a-InGaZnO4 cooled at a rate of 3 × 10¹² K/s, Zn atom (neighbours O at 1.82, 1.91 and 1.98 Å; nearest metal Ga at 2.78 Å; 2.32 Å from the defect) at an O vacancy (charge +2; the missing O was bonded to 1 In, 1 Ga and 1 Zn; nearest metals Ga at 2.2 Å, In at 2.3 Å, Zn at 2.3 Å, Zn at 2.7 Å and Zn at 3.2 Å) by LAK on r²SCAN geometries (remark: such values missed their lab check; a learned potential made the glass) → nuclear quadrupole coupling constant C_Q of ⁶⁷Zn 51.1 MHz, asymmetry η_Q of the quadrupole coupling tensor 0.61